TaN(100) (cubic, clean, distorted), surface Ta atom (bonded to 5 N, and to N of the adsorbate; 0.6 Å below the adsorbate-free surface's top heavy atom; one of 2 alike) beside intact adsorbed SiH2(NEt2)2, θ = 0.65 nm⁻²
functional: r2SCAN+rVV10
remark: the thin slab distorts; the surface is metastable, as it has a lower form
minimum Ta–N bond length: 2.14 Å
longest Ta–N bond: 2.39 Å
r(Ta_surf–N_ads): 2.49 Å